DFT results

[DFT (r2SCAN)] zinc-blende InP [F-43m], O on P's site next to O on P's site, charge 0 (remark: such values missed their lab check, which had only other elements; one k-point can split like atoms by about 0.3 eV): defect-induced change in the 3d binding energy of one indium atom 1.0 Å from the center of the defect (initial-state model, relative to the perfect crystal) = 0.07 eV, initial-state In 3d core-level shift (CLS) in binding energy vs. pristine bulk, mean over 4 atoms 3.1 Å from the defect centre = 0.46 eV, initial-state P 2p core-level shift (CLS) in binding energy vs. pristine bulk, mean over 2 atoms 3.6 Å from the defect centre = -0.24 eV, initial-state In 3d core-level shift (CLS) in binding energy vs. pristine bulk, mean over 2 atoms 4.4 Å from the defect centre = 0.33 eV, initial-state P 2p core-level shift (CLS) in binding energy vs. pristine bulk, mean over 4 atoms 5.4 Å from the defect centre = 0.01 eV, defect-induced change in the 2p binding energy of one phosphorus atom 5.5 Å from the center of the defect (initial-state model, relative to the perfect crystal) = 0.01 eV